Computed values

Task: estimate the PBE+D3(BJ) result for Cd1 H2 O2 in P-3m1, trigonal ((0001) plane strained biaxially by -1%).
Answer: calculated minimum direct band gap 2.082 eV

Q: What does MACE-MPA-0 (machine-learned potential) give for C2 Ga1 Nb1 in P6_3mc, hexagonal ((11-20) plane strained biaxially by -1.5%) (remark: doubtful: it relaxed to a cell whose proportions differ from the given one's by over 8%)?
A: The lowest zone-centre optic mode frequency (negative when imaginary) is 73.59 cm⁻¹.

Q: What does DFT-PBE give for N2 Nb1 S1 Y1 in P-6m2, hexagonal (uniaxial [0001] strain of -0.5%)?
A: The average volume per atom is 15 Å3/atom.

Task: estimate the DFT (r2SCAN) result for Ga7AlN2Sb6 in R3m.
Answer: near-Fermi-level density of states (DOS, window half-width ≈ 0.4 eV) 0.129 states/eV per atom